Co(CO)(NO) adsorbed on Co/Si-terminated CoSi2(110)
functional: rev-vdW-DF2
adsorbate Co–N bond length: 2.10 angstrom
adsorbate N–O bond length: 1.45 angstrom